Calculations on cubic Na (110)/cubic TiC (100) with r²SCAN+rVV10 yield a work of separation of 1.04 J/m2, a shortest interfacial contact distance of 2.54 angstrom and a contact potential difference Φ(film) − Φ(substrate) of -1.67 eV.

With r²SCAN+rVV10, we obtain for I-4 ZnGa2S4(100) on P63mc GaN(11-20) a work of separation of 0.612 J/m2, a shortest interfacial contact distance of 2.02 angstrom and a dipole-induced potential shift at the interface of 1.35 eV.

With r²SCAN+rVV10, we obtain for cubic Rb$_2$PbCl$_6$ (110)/cubic Cu$_2$O (110) a work of separation of 1.06 J/m2, a shortest interfacial contact distance of 2.10 angstrom and a dipole-induced potential shift at the interface of 1.34 eV.

With r²SCAN+rVV10, we obtain for F-43m GaN(111)B on P63/mmc MoSe2(0001), fit 2 a work of separation of 0.515 J/m2, a shortest interfacial contact distance of 2.88 angstrom and a dipole-induced potential shift at the interface of 0.339 eV.

Calculations on monoclinic NbSb$_2$ (001)/tetragonal MgSiAs$_2$ (110) with r²SCAN+rVV10 (remark: this method failed a lab check: work of separation) yield a work of separation of 1.84 J/m2.

Calculations on Rh (111) deposited on SrO (001) with r²SCAN+rVV10 (remark: this method failed a lab check: a work of adhesion's change between two substrates) yield a work of separation of 1.07 J/m2, a work of adhesion (lesser of the work of separation and twice the metal surface energy) of 1.07 J/m2 and an equilibrium wetting angle θ$_{eq}$ of 127 deg.

Calculations on I4/mmm Bi2O2Se(112) on Cm ScAl3N4(010) [wurtzite (11-20)] with r²SCAN+rVV10 yield a work of separation of 1.00 J/m2, a shortest interfacial contact distance of 1.78 angstrom and a dipole-induced potential shift at the interface of 0.110 eV.

Calculations on cubic InAs (110)/monoclinic ScNbO$_4$ (110), coincidence cell 2 with r²SCAN+rVV10 yield a work of separation of 0.458 J/m2, a shortest interfacial contact distance of 2.21 angstrom and a dipole-induced potential shift at the interface of 0.304 eV.